{"compound": "Ge₃InSr₂Zn₄(001)", "space_group": "P4̄m2", "system": "terminated by a half layer of Zn, with Sr beneath", "method": "r²SCAN", "work function [eV]": 3.6}
{"compound": "Hf2InC MAX phase", "space_group": "P63/mmc", "system": "dilute Si solute", "method": "r²SCAN", "remark": "it replaces In", "heat of solution at saturation [eV]": 1.17, "change of volume [Å³ per solute atom]": -6.0}